Relaxed structures from a DFT study of the aqueous cleavage of the B-O bond of B(OH)2-OPO(OH)2 (a cluster model of borophosphosilicate glass) by water (helped by H3PO4); 3 further explicit waters

They can include metastable forms and fragments. Learned potentials proposed many of the starting structures.

An intermediate (1 B, 15 H, 14 O and 2 P atoms, singlet), relaxed in B3LYP-D4 in a continuum of water:
32
pbc="F F F"
O 1.68 2.061 0.475
P 0.155 1.876 0.733
O -0.076 1.178 2.096
O -0.447 3.29 0.816
O -0.422 1.084 -0.433
B -1.542 0.123 -0.785
O -1.884 -0.777 0.299
O -2.65 0.976 -1.2
O -2.627 3.505 -0.376
O 2.752 -0.251 0.131
P 2.462 -1.194 -0.995
O 1.541 -0.62 -2.106
O 3.833 -1.524 -1.707
O 1.901 -2.572 -0.521
O -0.102 -2.562 1.075
O -0.956 -0.668 -1.882
O 1.414 -0.799 2.52
H 0.533 0.341 2.307
H -3.356 3.675 0.241
H -2.374 -0.339 1.009
H -3.47 0.477 -1.319
H -1.383 3.428 0.329
H -2.75 2.564 -0.696
H 2.166 1.179 0.301
H 0.498 -0.667 -1.98
H 3.777 -2.086 -2.501
H -0.527 -3.418 1.238
H -0.821 -1.924 0.786
H -1.334 -1.557 -1.939
H 1.078 -2.573 0.092
H 2.059 -0.667 1.788
H 0.872 -1.558 2.205

The reactants' complex (1 B, 15 H, 14 O and 2 P atoms, singlet), relaxed in B3LYP-D4 in a continuum of water:
32
pbc="F F F"
O -0.092 1.809 1.636
P -0.703 0.556 2.169
O 0.201 -0.307 3.081
O -1.958 0.786 3.062
O -1.105 -0.41 0.973
B -1.865 -0.278 -0.19
O -1.812 -1.243 -1.131
O -2.672 0.821 -0.333
O -3.854 2.039 1.876
O 3.253 1.016 -1.894
P 1.941 0.668 -1.075
O 2.147 -0.658 -0.426
O 1.753 1.872 -0.108
O 0.72 0.716 -2.049
O 2.467 -0.987 2.212
O 0.41 -1.365 -3.533
O 0.454 -2.68 -1.122
H 1.148 -0.563 2.724
H -2.719 1.335 2.646
H -1.058 -1.878 -1.022
H -3.144 0.838 -1.18
H -3.753 3.005 1.884
H -3.577 1.753 0.977
H 3.223 1.847 -2.401
H 0.453 -2.06 -2.836
H 0.993 1.82 0.583
H 3.168 -0.394 2.527
H 0.608 -0.094 -2.669
H 1.175 -1.526 -4.107
H 2.423 -0.851 1.229
H 1.123 -2.042 -0.774
H 0.652 -3.543 -0.729
